crystal & space group & case & theory & d$_{NN}$(Ge), bulk, q = -1 [Å] & Löwdin atomic charge on Ge in the bulk (q = -1) [e] \\
\hline
cubic InP (indium(III) phosphide) & #216 & Ge substituting for P at the In core of a 90° Shockley partial, Burgers vector 1/6⟨112⟩, line along ⟨110⟩, glide plane (111), core structure: glide set, with the double-period reconstruction, one defect per 16.7 Å of line & r2SCAN meta-GGA & 2.56 & -0.38 \\